Simulation summary

As2SSe2 (R-3m, no. 166) was studied in LDA, where its formation enthalpy equals -0.19 eV atom⁻¹.
ordered Zr0.5Ti0.5S2 (Imma, no. 74) was studied in LDA, where its formation enthalpy equals -1.56 eV atom⁻¹.
Within HSE06, Ti2MoVN4 (P3m1) (remark: doubtful) is found to have a formation enthalpy of -1.19 eV atom⁻¹.
Within PBEsol, In2SSe2 (C2/m, no. 12) is found to have a formation enthalpy of -0.51 eV atom⁻¹.
LiAg2La3O6 (C2/m) was studied in PBEsol, where its formation enthalpy equals -2.38 eV atom⁻¹.
Li3Co4Ni2Ge3 (Imm2) was studied in PET-OMat-S (machine-learned potential), where its formation enthalpy equals -0.28 eV atom⁻¹.
Ag2PdS2 (Cmc21) was studied in PBEsol, where its formation enthalpy equals -0.16 eV atom⁻¹.
Within PET-MAD-S 1.6 (machine-learned potential), Ca3In2Al (P4/mmm, no. 123) is found to have a formation enthalpy of -0.44 eV atom⁻¹.
Within HSE06+D3(BJ), Ti3S4Se2 (P3m1) is found to have a formation enthalpy of -1.49 eV atom⁻¹.
Within RPA@r2SCAN, PtPb2 (Fm-3m) is found to have a formation enthalpy of -0.19 eV atom⁻¹.
Al3TiRh4 (P4/mmm, no. 123) was studied in RPA@r2SCAN, where its formation enthalpy equals -1.04 eV atom⁻¹.
Within MACE-MPA-0 (machine-learned potential), ordered Zr2Si0.75Ge0.25 (P422, no. 89) is found to have a formation enthalpy of -0.77 eV atom⁻¹.
Within PBEsol, Sc6InN7 (I4/mmm, no. 139) is found to have a formation enthalpy of -1.73 eV atom⁻¹.
Within PET-OMat-S (machine-learned potential), PdCuZn4 (C2/m) is found to have a formation enthalpy of -0.23 eV atom⁻¹.
Within PBEsol, Ag4Sn2S2TeSe3 (P1, no. 1) is found to have a formation enthalpy of -0.18 eV atom⁻¹.
Within r²SCAN, ordered In0.8Al0.2As (Imm2, no. 44) is found to have a formation enthalpy of -0.43 eV atom⁻¹.